WMoO<sub>6</sub> in P4cc, -0.5% biaxial strain in the (001) plane / PBEsol / strain along the (001) plane normal 0.179 %
Mg<sub>6</sub>CdZnO<sub>8</sub> in P4/mmm, +1.5% biaxial strain in the (001) plane / PBE / strain along the (001) plane normal -1.177 %
GeSi<sub>5</sub>N<sub>8</sub> in I-4, +1.6% biaxial strain in the (001) plane / PBE / strain along the (001) plane normal -1.656 %
CdZnTiSe<sub>4</sub> in I-4, +1.5% biaxial strain in the (001) plane / PBEsol / strain along the (001) plane normal -1.836 %
NiAgSi4 in P4/mmm, -3% biaxial strain in the (001) plane / PBEsol / strain along the (001) plane normal 4.957 %
BaSrTi2O6 in P4mm, -0.8% biaxial strain in the (001) plane / PBE / strain along the (001) plane normal 1.365 %
TiTaRu<sub>2</sub> in P4/mmm, -1% biaxial strain in the (001) plane / r2SCAN / strain along the (001) plane normal 1.223 %
Y2PtZn in P4/mmm, -0.5% biaxial strain in the (001) plane / PBE / strain along the (001) plane normal 0.525 %
PrAlSn in I4<sub>1</sub>md, +1.5% biaxial strain in the (001) plane / PBE / strain along the (001) plane normal -1.000 %
MnFe<sub>2</sub>Ni<sub>9</sub> in P4/mmm, +0.5% biaxial strain in the (001) plane / PBEsol / strain along the (001) plane normal -0.576 %
Sc2Te3 in C2/c, +2% biaxial strain in the (001) plane / PBEsol / strain along the (001) plane normal -1.295 %
TiNbO<sub>4</sub> in I-4m2, +3.6% biaxial strain in the (001) plane / PBE / strain along the (001) plane normal -4.617 %
T′-praseodymium cuprate, -0.5% biaxial strain in the (001) plane / PBE / strain along the (001) plane normal 0.274 %
CdZn<sub>2</sub>S<sub>3</sub> in I-4m2, +2% biaxial strain in the (001) plane / PBE / strain along the (001) plane normal -2.459 %
SrPbTi2O6 in P4/mmm, +0.75% biaxial strain in the (001) plane / PBEsol / strain along the (001) plane normal -0.510 %
PtNi3Al4 in P4/mmm, +0.8% biaxial strain in the (001) plane / PBE / strain along the (001) plane normal -1.293 %
Cd<sub>2</sub>HgS<sub>3</sub> in I-4m2, +2% biaxial strain in the (001) plane / r2SCAN / strain along the (001) plane normal -3.143 %
Co<sub>2</sub>ZrSi<sub>2</sub> in I4/mmm, +1.5% biaxial strain in the (001) plane / PBEsol / strain along the (001) plane normal -1.168 %
NbMnN in I41md, +1% biaxial strain in the (001) plane / PBEsol / strain along the (001) plane normal -1.296 %
GaAl2As3 in I-4m2, -1% biaxial strain in the (001) plane / PBE / strain along the (001) plane normal 0.908 %
Ru<sub>2</sub>PtNi in P4mm, +2.4% biaxial strain in the (001) plane / PBE / strain along the (001) plane normal -2.587 %
AgSbF<sub>2</sub>Br<sub>2</sub> in P4mm, +1% biaxial strain in the (001) plane / PBE+D3(BJ) / strain along the (001) plane normal -1.686 %
WGeSi in I4mm, +2% biaxial strain in the (001) plane / PBE / strain along the (001) plane normal -0.775 %
CdGeS<sub>2</sub> in I4/mcm, +1.2% biaxial strain in the (001) plane / rev-vdW-DF2 / strain along the (001) plane normal -0.127 %